Computed values

[rev-vdW-DF2] GeSe (P63mc): energy relative to the Pnma structure = 152.0 meV/atom
[AM05] SrSc2TiO6 (#155): mean electron mass = 1.09 m_e
[DFT (PBEsol)] MgZnO2 (R-3m), -2.4% uniaxial strain along [1-100]: volume = 9.4 Å³/atom
[vdW-DF-C09] Mo2Se3Te (P3m1), -0.5% uniaxial strain along [11-20]: hole mass (harmonic mean over directions) = 1.155 m_e
[PET-OMat-S (machine-learned potential)] Pt4Ni4Pd3Si5 (#6), +0.75% shear strain between [010] and [001]: energy relative to the unstrained cell = 0.159 meV/atom, shear stress = 0.484 GPa
[SCAN] ordered Sb2S1.5Te1.5 (#12) (remark: doubtful: it includes the strain energy of another functional's geometry): energy of formation = -0.12 eV/atom
[DFT (PBE)] ordered CuSe0.5Te0.5 (#187), -0.8% uniaxial strain along [0001]: density of states within about 0.2 eV of the Fermi level = 0.584 states/eV per atom, mean Fermi velocity = 6.439 10⁵ m/s
[RPBE] Al3V2As3 (#155), spins ferromagnetic: net moment = 0.34 μB/atom
[DFT (PBE)] RuIrCu2Al5 (#25): net moment = 0.08 μB/atom
[GFN1-xTB (tight binding)] Ga3P2As (#156), at 8 GPa: volume = 20.8 Å³/atom
[MACE-MPA-0 (machine-learned potential)] AuSbO2 (#166): elastic constant C44 = 10.63 GPa, Poisson's ratio (Hill average) = 0.403, longitudinal speed of sound in a polycrystal = 3.379 km/s, transverse speed of sound in a polycrystal = 1.360 km/s, elastic Debye temperature = 176.1 K
[r2SCAN meta-GGA] NaMgP (P4/nmm): elastic constant C33 = 76.24 GPa, elastic constant C44 = 17.67 GPa, Poisson's ratio (Hill average) = 0.246, longitudinal speed of sound in a polycrystal = 6.029 km/s, transverse speed of sound in a polycrystal = 3.501 km/s, elastic Debye temperature = 417.4 K
[r2SCAN meta-GGA] CoAgZn2 (#123), -1% biaxial strain in the (001) plane (remark: doubtful): density of states within about 0.2 eV of the Fermi level = 0.512 states/eV per atom
[PBE+D3(BJ)] ordered In0.75Ga0.25Se (#156): hole mass (harmonic mean over directions) = 0.121 m_e, shear modulus (Hill average) = 14.94 GPa, Young's modulus (Hill average) = 37.94 GPa, elastic constant C11 = 67.47 GPa, elastic constant C12 = 21.17 GPa
[r2SCAN meta-GGA] IrCo3 (#221) (remark: doubtful): volume = 12.1 Å³/atom
[rev-vdW-DF2] TaW3S7Se (P3m1): volume = 18.6 Å³/atom